Computed values

compound; space group; case; theory; remark; result
bilayer of GaSe-type GaInS2 (S-Ga-In-S from the bottom) on PtSe2 in AbC BaaB stacking; -; stacking order: bottom → top, anions: uppercase, in-plane lattices: strained to match; HSE06-D3(BJ) on r²SCAN+rVV10 geometries; "not checked against measurements; sensitive to the layer spacing, which this method didn't relax"; energy relative to AbC AccA stacking 0.75 meV per unit cell
SiH₂Cl₂ adsorbed on silicon-terminated IrSi(011) (lattice axes b < a < c) with a precoverage of 10.2 F per nm²; -; cell cross-section 1.57 nm^2; RPBE//rev-vdW-DF2; "the same calculation in rev-vdW-DF2 missed its lab check on clean surfaces; the surface itself rearranges; the layer rearranges into a lower form than its reference; an adsorbed state may be short-lived; it may split as it lands; the layer has a lower arrangement that the search missed; the search may have missed a lower arrangement of the layer; may include a further rebuilding of the surface; it binds differently on the clean surface"; adsorption energy difference from the bare surface (positive if weaker) 0.69 eV
the gas-phase protolysis Ru(C2H5)Cp(CO)2 + PH3 → Ru(C2H5)(PH2)(CO)2 + CpH; -; -; ωB97M-V//ωB97X-D3(BJ); "this method missed its lab check on activation energies; the saddle lies below the separated products"; H(TS) − H(separated reactants) at 298 K on the singlet (S = 0) surface 158.0 kJ/mol
HfB₂; P6/mmm; substitutional lanthanum on the hafnium site, element-rich limits at μ_i = μ_i(pure element) or where a vacancy formation energy reaches zero, other compounds neglected; RPBE on r²SCAN geometries; "not checked against measurements; may not be converged with the cell's size"; "solution energy of La under Hf-rich conditions, relative to bulk La 4.28 eV; solution energy of La under B-rich conditions, relative to bulk La 1.34 eV"
a single Cr adatom at an A step (with a square microfacet) of Ag(111); -; -; transition-state theory on PBEsol with r²SCAN+rVV10's prefactor; the same calculation in r2SCAN+rVV10 missed its lab check on barriers; "hop frequency per pathway for crossing the descending step at 25 °C 2100 s⁻¹; hop frequency per pathway for crossing the descending step at 100 °C 130000 s⁻¹; hop frequency per pathway for crossing the descending step at 250 °C 1.5e+07 s⁻¹; hop frequency per pathway for crossing the descending step at 400 °C 2.1e+08 s⁻¹"
bare m-HfO₂(1̄11) surface; -; Ta atom (bonded to 5 N, and to O of the surface) of intact adsorbed Ta(NMe2)5, adsorbed at an areal density of 0.76/nm²; HSE06 ΔSCF on r²SCAN+rVV10 geometries; "its lab check passed, but had no case like this; partly dissociated, with a bond stretched by over 18%; its calibration, in a metal, may not carry over; less sure for a transition metal in a compound"; binding energy E_b of the tantalum 4f7/2 level with respect to the vacuum level of the surface without adsorbates (calibrated to one measured line) 30.38 eV
ZrO₂(001) (monoclinic, hydroxylated, bridging OH at 7.5 nm⁻²); -; "C atom (in C6H17HfN2O; bonded to 2 H, N and C; one of 2 alike) of the adsorbed product of the step O-Hf(NEtMe)3* + H2O → O-Hf(NEtMe)2(OH)* + HNEtMe (earlier: Hf(NEtMe)4 binds at O-H and loses NEtMe as HNEtMe), adsorbed at an areal density of 0.93/nm²"; HSE06 ΔSCF on r²SCAN+rVV10 geometries; "its lab check passed, but had no case like this; the product may have lower forms"; binding energy E_b of the carbon 1s level with respect to the vacuum level of the surface without adsorbates (calibrated to one measured line) 290.27 eV
transition state of the gas-phase abstraction Al(CH3CH(CH3)O)(CH3)2 + O → Al(CH3CH(CH2)O)(CH3)2 + OH; -; on the S = 1 surface; ωB97X-D3(BJ); -; "imaginary-mode wavenumber (magnitude) 1363 cm⁻¹; Al···O separation in the additional bonding contact between the reactants 1.74 angstrom; Mayer bond order for the additional inter-reactant Al-O bond 1.14; Σq_Hirshfeld (atoms of reactant 1) 0.37 e; total spin population on the atoms of the first reactant 1.43"
yttrium aluminum garnet (Y₃Al₅O₁₂); -; substitutional scandium on the yttrium site; DD-RSH-CAM; "the carriers may be the host's own; a charge may not be stable; a further charge may be stable"; "highest stable defect charge state 2 e; minimum stable charge q_min -1 e"
amorphous In-Ga-Zn-O (In:Ga:Zn = 1:3:2); -; "Ga atom (with a share of the trapped electrons; neighbours O at 1.83, 2.02 and 2.05 Å; nearest metal Zn at 2.37 Å; 1.56 Å from the defect) at an O vacancy holding one H (charge -1; as H on metal; the missing O was bonded to 2 Ga and 1 Zn; nearest metals Ga at 1.6 Å, Zn at 1.7 Å, Ga at 1.9 Å, Ga at 2.9 Å and Zn at 3.4 Å)"; LAK on r²SCAN geometries; "such values missed their lab check; a learned potential made the glass; it may ionize in a larger cell; metals trap two of the electrons, and in HSE06 such forms are almost never as stable as charge +1"; "⁷¹Ga QCC (C_Q) -44.7 MHz; asymmetry parameter of the nuclear quadrupole interaction 0.17"
one Br atom on free-standing monolayer h-BN with a four-atom hole (one N and its three neighbours); -; -; r²SCAN+rVV10; "barely checked against measurements; bonds of the sheet break open"; "formation energy at the deepest site with ½ Br₂ as reference -2.09 eV; ΔE_trap at the deepest site (relative to a pristine-sheet adatom, negative if trapped) -2.73 eV"
Zr(NEtMe)4 adsorbed on bare wurtzite ZnO(10-10); -; non-dissociative adsorption, θ = 0.54 nm⁻²; r²SCAN+rVV10; -; "d_min(Zr_ads-O_surf) 2.09 angstrom; d_min(N_ads-Zn_surf) 1.97 angstrom; largest-magnitude change in Zr-N bond length on adsorption (signed) 0.328 angstrom; largest-magnitude change in C-N bond length on adsorption (signed) 0.032 angstrom"
CH₃CH₂OH* → CH₃CHOH* + H*, Ru(0001), 1.9 chd nm⁻² precoverage; -; 1.59 nm² cell, chd: 1,3-cyclohexadiene; rev-vdW-DF2; not checked against measurements; energy change of the surface reaction, each species adsorbed on its own -0.20 eV
TiAlN₂; I4₁/amd; Br trapped at a vacancy of N; r2SCAN; "not checked against measurements; the small cell strains the interstitial, raising its energy"; "log₁₀ c_v for 50% Br trapping at 100 °C (c_v in vacancies per host atom) -84.0; log₁₀ c_v for 50% Br trapping at 400 °C (c_v in vacancies per host atom) -46.4; log₁₀ c_v for 50% Br trapping at 800 °C (c_v in vacancies per host atom) -29.0"
hexagonal BN; -; nitrogen-on-boron antisite defect paired with substitutional magnesium on the boron site, at the measured lattice, charge +2, C1 symmetry, atom: the defect's N, with 3 N as neighbours; r2SCAN; -; "Einstein frequency along the stiffest axis (all other atoms fixed) 1188 cm⁻¹; Einstein-oscillator wavenumber ν̃_E for one atom vibrating along its second-stiffest axis in an otherwise rigid lattice 1028 cm⁻¹; lowest principal Einstein frequency of the atom with the rest of the lattice held fixed 621 cm⁻¹"
4H-SiC; -; carbon monovacancy paired with substitutional germanium on the silicon site, 4H polytype, charge -2, on the C site with 4 Si at 1.89 Å and the Si site with 4 C at 1.89 to 1.90 Å, atom: Si with 3 C at 2.05 to 2.14 Å, 2 Si at 2.47 Å and 1 Ge at 2.55 Å, 1.3 Å from the defect; HSE06 ΔSCF on r²SCAN geometries; "such values missed their lab check; the frozen core may make Si's shifts 10 to 20% too large"; "Si 2p BE shift referenced to the same crystallographic site in the pristine host -1.20 eV; Si 2p core-level binding energy shift relative to the average over Si sites in the perfect crystal -1.19 eV"
amorphous In-Zn oxide (In:Zn = 1:3); -; "O atom (bonded to 5 Zn; 3.78 Å from the defect) at an O vacancy (charge 0; the missing O was bonded to 2 In and 1 Zn; nearest metals Zn at 1.2 Å, In at 1.9 Å, In at 2.1 Å, Zn at 3.2 Å and Zn at 3.4 Å)"; r2SCAN; "not checked against measurements; a learned potential made the glass; with the core hole its sign may differ"; "initial-state O 1s core-level binding energy shift relative to the O average in the defect-free film -0.06 eV; change in the atom's initial-state O 1s binding energy on introducing the defect 0.17 eV"
cuprite Cu₂O; -; interstitial hydrogen paired with substitutional zinc on the copper site, charge 0, atom: O with 3 Cu at 1.82 to 1.92 Å and 1 Zn at 1.95 Å, 1.9 Å from the defect; r²SCAN ΔSCF; such values missed their lab check; "O 1s BE shift vs. pristine crystal -0.45 eV; initial-state component of the oxygen 1s XPS chemical shift, referenced to the defect-free host -0.34 eV; final-state term of the O 1s CLS (referenced to the defect-free bulk) -0.11 eV"
In_Hf near the a-HfO₂/a-In₂O₃ interface; -; depth 5.4 Å in a-HfO₂ from interface 1, CN(O) = 7, E_F at the a-In₂O₃ VBM, chemical potentials from tetragonal In and hcp Hf; HISS; "one site in one model; includes a wider rearrangement of the stack; a hybrid's energy for a metal is a doubtful reference; not checked against measurements"; formation energy of the defect with charge q = +1 6.33 eV
underdense amorphous InGaZnO₄ of density 4.75 g/cm³; -; "O atom (neighbours Ga at 1.85 Å (which has 4 O), In at 2.09 Å (4 O), Zn at 2.10 Å (4 O), In at 2.28 Å (6 O); 3.11 Å from the defect) at an O vacancy holding one H (charge 0; as H on metal; the missing O was bonded to 3 In; nearest metals In at 1.8 Å, In at 2.0 Å, In at 2.2 Å, Zn at 3.1 Å and Zn at 3.3 Å)"; HSE06 on r²SCAN geometries; "a learned potential made the glass; it may ionize in a larger cell; this form is never the stable one in HSE06"; "s-like net spin within the atom's PAW radius 0.007 electrons; p-projected spin density integrated over the atomic PAW sphere 0.045 electrons"
[TiO(OH)₄]2- + C₄H₆O₅ = [Ti(C₄H₃O₅)(OH)₃]2- + 2 H₂O (aqueous); -; ligand, in any protonation state: L-malate; LC-ωPBE-D3(BJ)/SMD//B3LYP-D4 with no outer waters; not checked against measurements, and ωB97M-V/SMD's mean absolute error on binding constants is 9.3 log units; logarithm of the equilibrium constant (log_10 K) at 25 °C 25.6
Zr(N(CH3)2)4 adsorbed on Al-terminated D023-ZrAl3(110); -; -; detailed balance with unit sticking on rev-vdW-DF2; this method missed its lab check on binding energies; "lg(k_des/s⁻¹) at T = 200 °C -2.6; lg(k_des/s⁻¹) at T = 300 °C 1.9; lg(k_des/s⁻¹) at T = 400 °C 5.0"
Si dangling bond (backed by three C) with added SH near the interface of nitrided SiO2 on the polar faces of 4H-SiC; -; 0.7 Å inside 4H-SiC at interface 1 with nitrided SiO₂ (Si face, (0001)); HISS; "one site in one model; shallow levels aren't counted; a lower structure may be missing; its depth differs with its charge"; energetically favored charge state across the whole 4H-SiC bandgap 0.00 e
(101̄0) surface of β-Si₃N₄ bearing 4.5 NH₂ and 4.5 NH per square nanometer; -; band of the Si-N stretch of NH2 bonded to Si (2 modes per cell) at the reacting site after the step N-H* + Hf(NMe2)4 → N-Hf(NMe2)3* + HNMe2, supercell cross-section 1.3 nm²; rev-vdW-DF2; the product may have lower forms; average length of the stretching bonds 1.746 angstrom
the aqueous equilibrium [Ge(H2O)4]²⁺ + C3H2O4²⁻ ⇌ [Ge(C3H2O4)(H2O)] + 3 H2O; -; ligand, in any protonation state: malonate; ωB97M-V/SMD//B3LYP-D4 with no outer waters; "this method missed its lab check; the method's mean absolute error on like measurements is 9.3 log units"; "log10 K_assoc at T = 25 °C 28.3; standard Gibbs free energy of reaction at 25 °C -161.7 kJ/mol"
amorphous In-Zn oxide (In:Zn = 1:5); -; "O atom (bonded to 1 In and 3 Zn; 3.71 Å from the defect) at an O vacancy holding two H (charge +2; as one H on metal and a hydroxyl; the missing O was bonded to 4 Zn; nearest metals Zn at 1.9 Å, Zn at 2.0 Å, Zn at 2.2 Å, Zn at 2.4 Å and Zn at 2.7 Å)"; HSE06 on r²SCAN geometries; "such values missed their lab check; a learned potential made the glass"; nuclear quadrupole coupling constant C_Q of ¹⁷O 2.71 MHz
gaseous NbF4(NHtBu)⁺; -; doublet, cation of: (tert-butylamido)tetrafluoroniobium; ωB97X-D3(BJ); the ion is at best metastable; ZPE correction 4.017 eV
fragmentation of adsorbed CH₃NH into CH₃ and NH adspecies on Al-terminated Ni₂Al₃(101̄1); -; -; rev-vdW-DF2; this method missed its lab check; activation energy from the adsorbed reactant 2.20 eV
WC; P6̄m2; dissolved Cd, element-rich limits at μ_i = μ_i(pure element) or where a vacancy formation energy reaches zero, other compounds neglected; RPBE on r²SCAN geometries; the same calculation in r2SCAN missed its lab check; "Q (V_W mechanism, equilibrium, W-rich, from the most stable site) 9.24 eV; Q (V_W mechanism, equilibrium, C-rich, from the most stable site) 8.84 eV"
bare α-Al2O3(0001); -; reaction Zr(NEtMe)4 → Zr(NEtMe)3* + NEtMe* (dissociative adsorption), 1.37 nm² cell; r²SCAN+rVV10; -; "ZPE correction to the activation energy relative to the adsorbed state -0.04 eV; ΔZPE (separated reactants → transition state) 0.01 eV; ZPE correction to the pre-reaction adsorption energy 0.04 eV; zero-point correction to the overall reaction energy from separated reactants to product 0.00 eV"
TaAl3; I4/mmm; D022 structure, in biaxial tension in (001), equal strains in the plane, free along its normal; PBEsol; not checked against measurements; "theoretical biaxial strength at the first true-stress peak 21.6 GPa; engineering strain at the ideal biaxial strength 13.2 %"
RuAl; Pm-3m; Br trapped at a vacancy of Ru, Br next to 8 Al and 6 Ru, including the vacancy's formation, Br taken from HBr with release of H2, removed Ru referred to the pure element; r²SCAN+rVV10 on rescaled r²SCAN geometries; not checked against measurements; "heat of solution without zero-point correction 3.90 eV; E_sol incl. r2SCAN ZPE 3.88 eV"